Calculated properties

formula & case & theory & remark & through-thickness electric field in the film (positive along P, negative against it) [MV/cm] \\
\hline
shorted MIM structure with VN(001) plates and a (001)-oriented P4mm KNbO3 insulator & 16 cation planes thick, ending in NbO2 below and KO above, rock-salt VN strained to fit the film, started as one domain, polarized away from the top interface & RPBE on r2SCAN+rVV10 geometries & not checked against measurements; sensitive to the k-mesh; carriers spilled into the film in r2SCAN+rVV10, so barriers and fields reflect a pinned band edge, not the interface & 0.7 \\
short-circuited Mo(110)/Hf0.5Zr0.5O2(001)/Mo(110) capacitor with a polar Pca2_1 film & 8 cation planes thick, ordered alloy, bcc Mo strained to fit the film, abrupt single-domain model, polarization counted from cubic fluorite, with Ti in place of all the outermost cations at its top interface, polarized toward the top interface & LDA on r2SCAN+rVV10 geometries & not checked against measurements & 2.9 \\
short-circuited W(110)/ZrO2(001)/W(110) capacitor with a polar Pca2_1 film & 8 cation planes thick, bcc W strained to fit the film, abrupt single-domain model, polarization counted from cubic fluorite, with 1 O added for each outermost cation at its top interface, polarized toward the top interface & r2SCAN+rVV10 & not checked against measurements & -1.3 \\
(0001)-oriented wurtzite Al0.67Sc0.33N between shorted (110)-oriented tungsten electrodes & 8 cation planes thick, ordered alloy with zigzag chains of the rarer cation, bcc W strained to fit the film, abrupt single-domain model, with 1 N added for each outermost cation at its top interface, polarized away from the top interface & r2SCAN+rVV10 & not checked against measurements; an electrode reconstructed & -6.2 \\
(0001)-oriented wurtzite ZnO between shorted (110)-oriented tantalum electrodes & 8-cation-layer film, bcc Ta coherently strained to the film, monodomain & LDA on r2SCAN+rVV10 geometries & not checked against measurements; an electrode reconstructed; an interface reacted; a band edge is near the Fermi level in r2SCAN+rVV10, so carriers may spill into the film & 2.8 \\
(0001)-oriented wurtzite Al0.67Sc0.33N between shorted (110)-oriented molybdenum electrodes & 8 cation planes thick, ordered alloy with zigzag chains of the rarer cation, bcc Mo strained to fit the film, abrupt single-domain model, with Sc in place of all the outermost cations at its top interface, polarized toward the top interface & TASK on r2SCAN+rVV10 geometries & not checked against measurements & 7.7 \\
a shorted capacitor of polar (Pca21) ZrO2 (001) between Co-ended CoSi2(001) electrodes & 8 cation planes thick, fluorite-type CoSi2 strained to fit the film, abrupt single-domain model, polarization counted from cubic fluorite & RPBE on r2SCAN+rVV10 geometries & not checked against measurements & 8.3 \\
MFM capacitor at V = 0 (film: Pca21 Hf0.5Zr0.5O2 (001), both electrodes: TaN (111) with Ta termination) & cation-ordered alloy, 8 cation planes thick, rocksalt TaN coherently strained to the film, sharp interfaces, no domain walls, P with respect to cubic fluorite, oxygen excess of 1/2 per outermost cation at the upper interface, P away from that interface & PBEsol on r2SCAN+rVV10 geometries & not checked against measurements; an electrode reconstructed & 5.6 \\
MFM capacitor at V = 0 (film: Pca21 Hf0.5Zr0.5O2 (001), both electrodes: TiN (111) with Ti termination) & 8 cation layers, ordered alloy, rock-salt TiN pseudomorphic to the film, abrupt, single domain, P = 0 for cubic fluorite, electrode metal of the first plane at the top interface substituted by Al, P pointing at the top interface & r2SCAN+rVV10 & not checked against measurements; the film became distorted at an interface & -4.1 \\
short-circuited ZrB2/wz-Zn0.67Mg0.33O/ZrB2 heterostructure (B-terminated electrodes, all layers (0001)-oriented) & single-domain ordered alloy film of 8 cation planes, less abundant cation in zigzag chains, atomically sharp contacts to AlB2-type ZrB2 strained to the film & r2SCAN+rVV10 & not checked against measurements; carriers spilled into the film in r2SCAN+rVV10, so barriers and fields reflect a pinned band edge, not the interface & 12.7 \\
NiAl/Zn0.67Mg0.33O/NiAl stack in short circuit ((0001)-oriented wurtzite film, Al-terminated (001) electrodes) & 8 cation layers, ordered alloy with the minority cation in zigzag chains, CsCl-structure NiAl electrodes strained to the film's in-plane lattice, single domain & r2SCAN+rVV10 & not checked against measurements; an interface reacted; sensitive to the k-mesh; carriers spilled into the film in r2SCAN+rVV10, so barriers and fields reflect a pinned band edge, not the interface & 2.4 \\
MFM capacitor at V = 0 (film: Pca21 HfO2 (001), both electrodes: TiN (111) with N termination) & single-domain slab with 8 cation planes, rock-salt-structured TiN strained to match it, abrupt contacts, P = 0 for cubic fluorite & RPBE on r2SCAN+rVV10 geometries & not checked against measurements; an electrode reconstructed & 10.5 \\
short-circuited W(110)/HfO2(001)/W(110) capacitor with a polar Pca2_1 film & 8 cation planes thick, bcc W strained to fit the film, abrupt single-domain model, polarization counted from cubic fluorite, with 1/2 O removed for each outermost cation at its top interface, polarized away from the top interface & PBEsol on r2SCAN+rVV10 geometries & not checked against measurements & 2.9 \\
polar orthorhombic Hf0.5Zr0.5O2(001) thin film (space group Pca2_1) with copper (001) top and bottom electrodes shorted together & 8 cation layers thick, ordered alloy, fcc Cu strained to match the film, abrupt interfaces, single domain, polarization relative to cubic fluorite & r2SCAN+rVV10 & not checked against measurements & 2.0 \\
short-circuited RuAl(110)/Hf0.5Zr0.5O2(001)/RuAl(110) capacitor with a ferroelectric Pca2_1 film & 10-cation-layer film, cation-ordered, RuAl electrodes (CsCl structure) strained to the film's lattice, monodomain, sharp interfaces, polarization referenced to the cubic fluorite phase & r2SCAN+rVV10 & not checked against measurements & 0.2 \\
(0001)-oriented wurtzite Zn0.67Mg0.33O between shorted (110)-oriented molybdenum electrodes & thickness 8 cation planes, ordered alloy, minority cation in zigzag chains, electrode bcc Mo strained to match the film, single polar domain & RPBE on r2SCAN+rVV10 geometries & not checked against measurements; the electrode is strained by up to 5.3%; an interface reacted; carriers spilled into the film in r2SCAN+rVV10, so barriers and fields reflect a pinned band edge, not the interface & 3.0 \\
TiN/Al0.67Sc0.33N/TiN stack in short circuit ((0001)-oriented wurtzite film, Ti-terminated (111) electrodes) & 8 cation planes thick, ordered alloy with zigzag chains of the rarer cation, rock-salt TiN strained to fit the film, abrupt single-domain model, with Sc in place of all the outermost cations at its top interface, polarized toward the top interface & PBEsol on r2SCAN+rVV10 geometries & not checked against measurements; the electrode is strained by up to 5.6% & 4.4 \\
a shorted capacitor of polar (Pca21) ZrO2 (001) between Mo(110) electrodes & 8 cation planes thick, bcc Mo strained to fit the film, abrupt single-domain model, polarization counted from cubic fluorite, with 1/2 O removed and 1/2 N added for each outermost cation at its top interface, polarized toward the top interface & PBEsol on r2SCAN+rVV10 geometries & not checked against measurements & -3.5 \\
short-circuited Ir(001)/PbTiO3(001)/Ir(001) capacitor with a tetragonal P4mm film & thickness 16 cation planes, TiO2 at the lower interface and PbO at the upper, fcc Ir at the film's in-plane lattice constant, abrupt interfaces, one domain, P↓ pointing away from the top interface & RPBE on r2SCAN+rVV10 geometries & not checked against measurements; carriers spilled into the film in r2SCAN+rVV10, so barriers and fields reflect a pinned band edge, not the interface & -3.6 \\
a shorted capacitor of polar (Pca21) Hf0.5Zr0.5O2 (111) between Ir(111) electrodes & 6 cation planes thick, ordered alloy, fcc Ir strained to fit the film, abrupt single-domain model, polarization counted from cubic fluorite, with 1/2 F added for each outermost cation at its top interface, polarized away from the top interface & LDA on r2SCAN+rVV10 geometries & not checked against measurements & -0.2 \\
a shorted capacitor of wurtzite Al0.75Y0.25N (0001) between Zr-ended ZrN(111) electrodes & 8 cation planes thick, ordered alloy with zigzag chains of the rarer cation, rock-salt ZrN strained to fit the film, abrupt single-domain model & r2SCAN+rVV10 & not checked against measurements; carriers spilled into the film in r2SCAN+rVV10, so barriers and fields reflect a pinned band edge, not the interface & 9.9 \\
polar orthorhombic Hf0.5Zr0.5O2(111) thin film (space group Pca2_1) with platinum (111) top and bottom electrodes shorted together & 6 cation planes thick, ordered alloy, fcc Pt strained to fit the film, abrupt single-domain model, polarization counted from cubic fluorite, with La in place of all the outermost cations and 1/2 O removed for each outermost cation at its top interface, polarized away from the top interface & PBEsol on r2SCAN+rVV10 geometries & not checked against measurements & -6.5 \\
ferroelectric orthorhombic (Pca2_1) HfO2 (001) film sandwiched between short-circuited NiO2-terminated LaNiO3(001) electrodes & film thickness 8 cation planes, cubic perovskite LaNiO3 matched to the film, single-domain model with abrupt interfaces, polarization counted from cubic fluorite & RPBE on r2SCAN+rVV10 geometries & not checked against measurements; the electrode is strained by up to 6.6%; an electrode reconstructed; sensitive to spin; a band edge is near the Fermi level in r2SCAN+rVV10, so carriers may spill into the film & -0.3 \\
short-circuited Ru(0001)/ZrO2(111)/Ru(0001) capacitor with a polar Pca2_1 film & 6 cation planes thick, hcp Ru strained to fit the film, abrupt single-domain model, polarization counted from cubic fluorite, with 1 O removed for each outermost cation at its top interface, polarized toward the top interface & TASK on r2SCAN+rVV10 geometries & not checked against measurements & -3.0 \\